Simulation summary

Formula, Method, Remark, Result
isolated Ag adatom at the A-type step (square microfacet) of Os(0001), transition-state theory on RPBE with r²SCAN+rVV10's prefactor, "the same calculation in r2SCAN+rVV10 missed its lab check on barriers; only a scale, as the barrier is under 3 kT", terrace diffusion hop rate per path at 100 °C 8.7e+10 s⁻¹; terrace diffusion hop rate per path at 250 °C 1.8e+11 s⁻¹; terrace diffusion hop rate per path at 400 °C 2.8e+11 s⁻¹
"Nb/Cu(100), single adatom at a close-packed step", transition-state theory on PBEsol with r²SCAN+rVV10's prefactor, "the same calculation in r2SCAN+rVV10 missed its lab check on barriers; the adatom is metastable, as it's lower once it enters or rearranges the surface; functionals disagree on its spin", terrace diffusion hop rate per path at 25 °C 20 s⁻¹; terrace diffusion hop rate per path at 100 °C 3500 s⁻¹; terrace diffusion hop rate per path at 250 °C 1.3e+06 s⁻¹; terrace diffusion hop rate per path at 400 °C 3.3e+07 s⁻¹
a single Sb adatom at a B step (with a triangular microfacet) of Ti(0001), transition-state theory on PBEsol, "the same calculation in r2SCAN+rVV10 missed its lab check on barriers; the program warned about an electronic state; only a scale, as the barrier is under 3 kT", terrace diffusion hop rate per path at 100 °C 1.1e+11 s⁻¹; terrace diffusion hop rate per path at 250 °C 2.5e+11 s⁻¹; terrace diffusion hop rate per path at 400 °C 3.9e+11 s⁻¹
a single Rh adatom at an A step (with a square microfacet) of Au(111), transition-state theory on r²SCAN+rVV10, "this method missed its lab check on barriers; the adatom is metastable, as it's lower once it enters or rearranges the surface; only a scale, as the barrier is under 3 kT", terrace diffusion hop rate per path at 250 °C 1.4e+11 s⁻¹; terrace diffusion hop rate per path at 400 °C 2.5e+11 s⁻¹